{"compound": "Ga2InN3", "space_group": "P3m1, no. 156", "system": "-2.4% uniaxial strain along [1-100]", "method": "DFT-PBEsol", "electron effective mass [m_e]": 0.07}
{"compound": "Pb2BiNbO6", "space_group": "Amm2", "method": "r2SCAN+rVV10", "electron effective mass [m_e]": 0.56}
{"compound": "alpha-quartz silica", "lab value": "SiO2 (amorphous): electron mass 0.5 m_e (film, tunnelling effective mass, thermally grown thin oxide, Fowler-Nordheim tunnelling)", "method": "RPBE+D3", "electron effective mass [m_e]": 0.51}
{"compound": "MgPb5Se3Te3", "space_group": "P3m1, no. 156", "method": "r2SCAN+SOC", "electron effective mass [m_e]": 0.48}
{"compound": "strontium selenogallate", "space_group": "Cccm, no. 66", "method": "DFT (LDA)", "electron effective mass [m_e]": 0.33}
{"compound": "AlAsInP", "space_group": "Pmm2, no. 25", "method": "DFT-PBEsol", "electron effective mass [m_e]": 0.10}
{"compound": "2H-tungsten disulfide", "space_group": "P63/mmc, no. 194", "system": "-0.75% uniaxial strain along [11-20]", "method": "GFN1-xTB (tight binding)", "remark": "doubtful: it relaxed to a cell whose proportions differ from the given one's by over 8%", "electron effective mass [m_e]": 0.85}
{"compound": "CsLiN2Sn", "space_group": "P-4m2, no. 115", "system": "+1% biaxial strain in the (001) plane, other dimensions held", "method": "PBEsol+D3(BJ)", "electron effective mass [m_e]": 0.21}
{"compound": "ordered Mg0.5Zn0.5Se", "space_group": "Cm, no. 8", "method": "DFT-PBE", "electron effective mass [m_e]": 0.13}
{"compound": "O8Si3Ti", "space_group": "Fmm2, no. 42", "method": "DFT-PBEsol", "remark": "doubtful", "electron effective mass [m_e]": 5.79}
{"compound": "HfO6Pb2Ti", "space_group": "Pmm2, no. 25", "method": "DFT-PBE", "remark": "doubtful", "electron effective mass [m_e]": 1.03}
{"compound": "monoclinic sodium carbonate", "system": "+3% uniaxial strain along [001]", "method": "PBE+D3", "electron effective mass [m_e]": 0.61}
{"compound": "Ag2CO7SiSn", "space_group": "P21/m, no. 11", "method": "DFT-r2SCAN", "electron effective mass [m_e]": 0.44}
{"compound": "S4SiTi", "space_group": "P-4m2, no. 115", "method": "r2SCAN+rVV10", "electron effective mass [m_e]": 1.82}
{"compound": "Cd3HgS3Se", "space_group": "P3m1, no. 156", "method": "DFT-PBE", "remark": "doubtful: the gap is so narrow that the bands may be inverted", "electron effective mass [m_e]": 0.05}
{"compound": "Cd7SSeTe5", "space_group": "Cm, no. 8", "system": "on the lattice of Hg7SeSTe5", "method": "DFT (LDA)", "electron effective mass [m_e]": 0.05}